First-principles data

crystal	symmetry	system	functional	result
Co3NiB4	Cm	-	r²SCAN	electronic DOS in a window of about ±0.4 eV centered on the Fermi energy 0.405 states/eV per atom; enthalpy of mixing ΔH$_{mix}$ from the Cmcm end members NiB and CoB -3.663 meV per atom
Pd$_{4}$AgZn$_{5}$	No. 123	Pt incorporated on the Ag sublattice, site fraction 1/4	GGA-PBEsol	electronic DOS in a window of about ±0.4 eV centered on the Fermi energy 0.261 states/eV per atom